Computed values

1. CH2C(O)CHNC adsorbed on the Cu (111) facet: rev-vdW-DF2 shortest interfacial C–Cu bond, adsorbate C to surface Cu 1.91 angstrom, shortest interfacial O–Cu bond, adsorbate O to surface Cu 2.03 angstrom, max. C-N bond length (adsorbate) 1.35 angstrom, max. C-H bond length (adsorbate) 1.10 angstrom, max. C-C bond length (adsorbate) 1.45 angstrom, intramolecular C–O bond length of the adsorbed species 1.33 angstrom